Calculated properties

When Ta solute atom at an Sc lattice site, coherent TB on (111), in cubic scandium trialuminide (Pm-3m) (twin and matrix are mirror images) is calculated with r2SCAN (VASP), the Bader charge on Ta at the site closest to the fault plane is -0.6 e, the d<sub>min</sub>(Ta–Al) at the site closest to the fault plane is 2.846 Å, the off-site shift Δr(Ta) at the site closest to the fault is 0.00 Å, the Bader charge on Ta in the bulk-like region far from the fault is -0.7 e, the smallest tantalum–aluminum separation well away from the fault is 2.854 Å and the Ta off-site displacement (far from the fault plane) is 0.00 Å.
We ran ωB97M-V//ωB97X-D3(BJ) on F atom elimination from TaF<sub>4</sub>(NH<sub>2</sub>) upon gas-phase electron capture to leave the TaF<sub>3</sub>(NH<sub>2</sub>)⁻ anion (remark: not checked against measurements) and found that its thermodynamic threshold energy at 0 K is 4.75 eV.
When Au_3 cluster adsorbed on Co(0001) (most favorable stacked or standing-up configuration) is calculated with RPBE, the d<sub>min</sub>(Au-Au) in the cluster is 2.69 Å, the min. distance to a surface cobalt atom is 2.56 Å, the net Bader charge of the cluster is -0.67 e, the net Hirshfeld spin moment of the cluster is 0.2 μ_B and the cluster/support interaction energy with the isolated cluster kept at its adsorbed geometry (positive for attraction) is 4.23 eV.
When the reaction SiMe3(NMe2) → SiC5H15N(H)* (in which the surface's O-H bond parts, with what it took from the surface in brackets; SiMe3(NMe2) = (dimethylamino)trimethylsilane) on a-Ta<sub>2</sub>O<sub>5</sub> with an OH site density of 4.7 sites/nm² (1.27 nm² supercell) is calculated with r2SCAN+rVV10 (remark: not checked against measurements; one patch of a glass that a learned potential made; the slab has a lower form), the reaction energy from the separated reactants to the adsorbed products is -1.40 eV.
When the etch step (*Si)SiF3 + HF(g) → *SiH + SiF4(g) (HF breaking the last Si-Si back bond; once the site has reacted with 2 F2) on Si0.5Ge0.5(100)-(2×1), with one F on each dimer atom (at a site where one Si atom starts bonded to F at 1.56, F at 1.59, F at 1.60, Si at 2.34 Å, 1.22 nm² cell) is calculated with HSE06-D3(BJ)//r2SCAN+rVV10 (remark: not checked against measurements; one random arrangement of the alloy), the E<sub>ads</sub> before reaction (negative = bound) is -0.41 eV and the ΔE (separated reactants → separated products) is -1.29 eV.
We ran r2SCAN on an H atom (of a hydroxyl; nearest O at 0.971 and 2.55 Å; its O has In at 2.22 Å (which has 6 O), In at 2.29 Å (6 O), In at 2.36 Å (7 O)) at interstitial H (charge +1; as a hydroxyl; nearest metals In at 2.7 Å, Ga at 2.7 Å, In at 2.8 Å, In at 2.8 Å and Ga at 3.2 Å) in a-InGaZnO (In:Ga:Zn = 4:2:3) (remark: such values missed their lab check, which had only other elements; a learned potential made the glass) and found that its C_Q (e²qQ/h) of ²H is 0.287 MHz and its electric field gradient asymmetry parameter is 0.03.
We ran r2SCAN on H on O's site in HfZrO4 (Cmmm) (on the 4g site with 1 Hf + 2 Zr neighbours at a mean 2.10 Å) and found that its QTAIM charge of the H atom with the defect in the +1 charge state is -0.68 e.
When a Zn atom (bonded to 4 O at 1.91 to 2.04 Å) in amorphous In-Ga-Zn oxide (In:Ga:Zn = 1:1:2) (defect-free, quenched sample 6) is calculated with HSE06 on r2SCAN geometries (remark: such values missed their lab check; a learned potential made the glass), the QCC C_Q for Zn-67 is -19.6 MHz.
We ran transition-state theory on r2SCAN+rVV10 on the etch step (*N)2SnF2 + HCl(g) → (*N)SnClF2 + *NH (HCl breaking the Sn-N back bond; once the site has reacted with 1 HF; Sn in place of the reacting Si atom; the site also has a dative bond to *NH2) on β-phase Si<sub>3</sub>N<sub>4</sub> (0001) surface functionalized with NH<sub>2</sub> at 6.0 groups/nm² and NH at 6.0 groups/nm² (1.50 nm² surface cell) (remark: this method missed its lab check on barriers; a higher saddle may lie on the way) and found that its log10 of the forward rate per vacant site (s⁻¹) from the gas at a reactant partial pressure of 1 Torr and 250 °C is -16.7 and its log10 of the forward rate per vacant site (s⁻¹) from the gas at a reactant partial pressure of 1 Torr and 600 °C is -9.2.
When a Ga atom (neighbours O at 1.83, 1.85 and 1.90 Å; H at 1.58 Å; nearest metal Ga at 3.09 Å; 1.58 Å from the defect) at an O vacancy holding one H (charge +1; as H on metal; the missing O was bonded to 1 In and 3 Ga; nearest metals Ga at 2.0 Å, Ga at 2.3 Å, Ga at 2.4 Å, In at 2.5 Å and Ga at 3.7 Å) in InGaZnO<sub>4</sub> (amorphous) is calculated with r2SCAN (remark: not checked against measurements; a learned potential made the glass; without the cell's charged background, about 0.2 eV higher per unit of positive charge; with the core hole its sign may differ), the Ga 1s binding energy shift without final-state effects, relative to the Ga average in the defect-free film is 0.05 eV and the initial-state ΔBE(Ga 1s) vs. the same atom without the defect is -0.06 eV.
We ran HSE06 on r2SCAN geometries on an O atom (bonded to 2 In and 2 Zn; 3.15 Å from the defect) at interstitial H (charge -1; as H on metal; nearest metals In at 1.7 Å, In at 1.9 Å, In at 2.7 Å, In at 2.8 Å and In at 3.4 Å) in amorphous indium zinc oxide with an atomic In:Zn ratio of 1:1 (remark: such values missed their lab check; a learned potential made the glass; usually not the lowest form at this charge) and found that its ¹⁷O quadrupolar coupling constant C_Q is -3.44 MHz.
When W diffusing interstitially in hexagonal tantalum mononitride (P-6m2) is calculated with optB86b-vdW on r2SCAN geometries (remark: not checked against measurements), the activation energy for migration within the (001) plane is 1.82 eV, the upper limit on the migration energy for diffusion in all three dimensions is 2.69 eV and the formation energy of the highest transition state for W migration, referenced to bulk W is 15.89 eV.
When one H2 molecule in Si<sub>27</sub>C<sub>18</sub>O<sub>45</sub>H<sub>54</sub> model of organosilicate glass (SiCOH) with a methyl-to-silicon ratio of 2:3 is calculated with rev-vdW-DF2 on r2SCAN+rVV10 geometries (remark: not checked against measurements; the glass is a bond-switching model; in some cells the top is approximate, as no saddle converged), the median percolation barrier for permeation through 5 glass cells, each measured from the free gas is 0.08 eV and the overall diffusion barrier along the optimal minimum-energy path (MEP) through the glass, referenced to the lowest-energy site (5-cell median) is 0.20 eV.
We ran rev-vdW-DF2 on r2SCAN+rVV10 geometries on one W atom on free-standing monolayer 1H-WSe2 with a vacancy of one W and three of its Se neighbours (cut from the upper face) (remark: not checked against measurements; a trap on the path costs more to leave; from below, a trap on the path costs more to leave; leaving the opening costs more) and found that its ΔE‡ for downward passage through the sheet, relative to the landing site on the upper face is 0.78 eV and its out-of-plane diffusion barrier across the sheet from the bottom side, from the landing site is 0.10 eV.
We ran r2SCAN with semicore states on the 30 In atoms in a-InGaZnO (In:Ga:Zn = 5:1:6) (quenched, defect-free, sample ID 4) (remark: such values missed their lab check, which had only other elements; a learned potential made the glass) and found that its avg. ¹¹⁵In QCC magnitude (C_Q, all sites) is 199 MHz, its magnitude of the ¹¹⁵In quadrupole coupling constant C_Q averaged over the 3 atoms with 4 O nearest neighbors is 226 MHz, its magnitude of the ¹¹⁵In quadrupole coupling constant C_Q averaged over the 12 atoms with 5 O nearest neighbors is 202 MHz and its magnitude of the ¹¹⁵In quadrupole coupling constant C_Q averaged over the 15 atoms with 6 O nearest neighbors is 192 MHz.
We ran r2SCAN-D4//PBE0-D3(BJ) on the gas-phase reaction SiF2(CH3)2 → SiF2CH3 + CH3 and found that its molar reaction enthalpy at 298 K is 380.7 kJ mol⁻¹.
When the gas-phase reaction CH3C(O)CHCO → CH3C(CH)O + CO is calculated with ωB97M-V//PBE0-D3(BJ) (remark: not checked against measurements; a ground state's spin is unsure), the molar reaction enthalpy at 298 K is 319.1 kJ mol⁻¹.
We ran r2SCAN + SOC + Boltzmann transport with a constant mean free path on PdSbTe (P213) (r2SCAN structure) (remark: the same calculation in r2SCAN missed its lab check; the mean Hall coefficient's sign depends on the scattering that is assumed) and found that its initial slope dρ_H/dB of the ordinary Hall resistivity at 295 K (negative if electron-like) is 0.903 ×10⁻¹⁰ m³/C.
We ran rev-vdW-DF2 on Mo((CH3)3CNH2)((CH3)3CN)(NH2) adsorbed on Mo/N-terminated β-Mo2N(001) and found that its net atoms-in-molecules (AIM) charge of the adsorbate is -0.39 e, its adsorption-induced work function change at a coverage of one adsorbate per 1.62 nm² is -1.24 eV and its top harmonic vibrational frequency of the adsorbed species is 3410 cm-1.
When an F atom (bonded to C, and to Hf of the surface) of intact adsorbed CF4 on bare monoclinic HfO2(-111) (coverage 0.76 per nm²) is calculated with PBEsol ΔSCF on r2SCAN+rVV10 geometries (remark: its lab check passed, but had no case like this), the F 1s BE (vs. E<sub>vac</sub> of the adsorbate-free surface, one-point calibration to experiment) is 694.70 eV.
When CO adsorbed on Ru(0001) precovered with 3.9 N per nm² (1.02 nm² cell) is calculated with rev-vdW-DF2 (remark: this method missed its lab check on clean surfaces; the search may have missed a lower arrangement of the layer), the adsorption energy, with more negative values meaning stronger binding is -1.88 eV and the change in adsorbate binding energy from the clean surface (positive = weakened, negative = strengthened) is 0.14 eV.
We ran DLPNO-CCSD(T)/CBS//B3LYP-D4 plus ωB97M-V/SMD solvation on the aqueous cleavage of the Si-N bond of Si(NHSiH3)2(OH)-NHSiH3 (a cluster model of silicon nitride) by OH⁻ (3 further explicit waters, etchant at 1 mol/L, associative path) (remark: this method missed its lab check; the change with temperature is unreliable; ωB97M-V's Si-N barriers are far below those from measured etch rates) and found that its log10 k (Eyring, per bond, k in s⁻¹, 80 °C, 1 M etchant) is 3.0.
We ran ωB97M-V with measured sublimation enthalpies on the reaction Ir(acac)3(g) + 3/2 BH3(g) → Ir(s) + 3/2 BH2OC(CH3)(CHC(CH3)(O))(g) + 3/2 Hacac(g) (Hacac: acetylacetone (enol), acac: acetylacetonate) (remark: this method missed its lab check) and found that its enthalpy change of the reaction at 298 K is -3.66 eV.
When Ca-doped m-ZrO<sub>2</sub> (P21/c), 3.12 cat% Ca, with 1.56% compensating O vacancies (-1% biaxial strain relative to the polar phase's (001) plane, lowest-energy orientation for this phase, one Zr<sub>31</sub>CaO<sub>63</sub> SQS cell) is calculated with LDA (remark: not checked against measurements), the energy relative to the polar orthorhombic Pca2_1 film is -23.1 meV per formula unit.
When gaseous GaH2(OH2) (name: aquadihydridogallium) is calculated with binary-encounter-Bethe (BEB) theory on Hartree-Fock orbitals with an ωB97M-V threshold (remark: not checked against measurements), the electron-impact ionization rate constant (Maxwellian EEDF, T<sub>e</sub> = 2 eV) is 7e-16 m³/s, the electron-impact ionization rate constant (Maxwellian EEDF, T<sub>e</sub> = 3 eV) is 3.4e-15 m³/s, the electron-impact ionization rate constant (Maxwellian EEDF, T<sub>e</sub> = 5 eV) is 1.5e-14 m³/s and the electron-impact ionization rate constant (Maxwellian EEDF, T<sub>e</sub> = 10 eV) is 5.7e-14 m³/s.
When a shorted capacitor of tetragonal (P4mm) KNbO3 (001) between Pd(001) electrodes (17 cation planes thick, ending in NbO2, fcc Pd strained to fit the film, abrupt single-domain model, planes counted from the interface that the polarization points away from) is calculated with r2SCAN+rVV10 (remark: not checked against measurements), the cation ⟨q<sub>Bader</sub>⟩ in cation layer 7 is 2.85 e, the cation ⟨q<sub>Bader</sub>⟩ in cation layer 8 is 0.83 e, the cation ⟨q<sub>Bader</sub>⟩ in cation layer 9 is 2.85 e, the cation ⟨q<sub>Bader</sub>⟩ in cation layer 10 is 0.83 e, the cation ⟨q<sub>Bader</sub>⟩ in cation layer 11 is 2.85 e and the cation ⟨q<sub>Bader</sub>⟩ in cation layer 12 is 0.83 e.
When the etch step (*O)3SiF + Cl2(g) → (*O)2SiClF + *OCl (Cl2 breaking the Si-O back bond) on OH-functionalized amorphous SiO<sub>2</sub> at 4.1 OH/nm² (attack on the 1.63 Å bond of the Si with pre-reaction bonds to F (1.58 Å) and O (1.60, 1.61, 1.63 Å), in a cell of 1.45 nm²) is calculated with r2SCAN+rVV10 (remark: one patch of a glass that a learned potential made; one site of one small amorphous model; the reference surface relaxed to a lower form; the surface is metastable, as it has a lower form; charges from the smooth valence density), the Σq_Bader (gas-derived atoms, products adsorbed) is -0.50 e.
We ran scalar-relativistic r2SCAN on a two-atom system of uncharged Ba and Ir in free space (energies in the center-of-mass system, classical scattering by the repulsive branch of the lowest state identified) (remark: not checked against measurements) and found that its MTCS at 100 eV is 5.52 Å², its MTCS at 300 eV is 3.78 Å², its MTCS at 1000 eV is 2.25 Å² and its MTCS at 3000 eV is 1.27 Å².
When an O atom (bonded to 2 In, 1 Ga and 1 Zn; 2.59 Å from the defect) at interstitial H (charge +1; as a hydroxyl; nearest metals Zn at 2.2 Å, Zn at 2.3 Å, In at 2.7 Å, In at 2.7 Å and In at 2.8 Å) in a-InGaZnO (In:Ga:Zn = 4:1:1) is calculated with r2SCAN (remark: not checked against measurements; a learned potential made the glass; includes a lasting rearrangement of the glass; without the cell's charged background, about 0.2 eV higher per unit of positive charge; with the core hole its sign may differ), the O 1s binding energy shift without final-state effects, relative to the O average in the defect-free film is 0.53 eV and the initial-state ΔBE(O 1s) vs. the same atom without the defect is 0.16 eV.
When the gas-phase dissociative electron attachment e⁻ + Ta(OMe)3 → Ta(OMe)2 + OCH3⁻ is calculated with ωB97M-V//ωB97X-D3(BJ) (remark: not checked against measurements; a ground state's spin is unsure), the thermodynamic threshold energy at 0 K is 3.23 eV.
When the gas-phase abstraction reaction of AlF<sub>3</sub> with CH<sub>3</sub> to give AlF<sub>2</sub> and CH<sub>3</sub>F is calculated with ωB97M-V//ωB97X-D3(BJ), the Eckart-barrier tunneling enhancement factor at the highest saddle point at 100 °C is 1.5, the Eckart-barrier tunneling enhancement factor at the highest saddle point at 200 °C is 1.3, the Eckart-barrier tunneling enhancement factor at the highest saddle point at 300 °C is 1.2 and the Eckart-barrier tunneling enhancement factor at the highest saddle point at 400 °C is 1.1.
We ran transition-state theory on ωB97M-V//PBE0-D3(BJ) on the gas-phase reaction TaH(NMe2)4 → Ta(NMe2)3 + HNMe2 (remark: not checked against measurements; the saddle lies below the separated products) and found that its log10 k∞ (s⁻¹) at 200 °C is -9.8, its log10 k∞ (s⁻¹) at 300 °C is -5.7 and its log10 k∞ (s⁻¹) at 400 °C is -2.9.